Ca3Ni2Cu2P4 (P-3m1)
functional: r²SCAN
interband ε2 at 3 eV: 7.0
interband ε2 at 5 eV: 7.4

LaNiSi3 (Cmmm)
functional: r²SCAN
interband ε2 at 0.5 eV: 37
interband ε2 at 0.75 eV: 26
interband ε2 at 1 eV: 22
interband ε2 at 1.25 eV: 23
interband ε2 at 1.5 eV: 24
interband ε2 at 2 eV: 20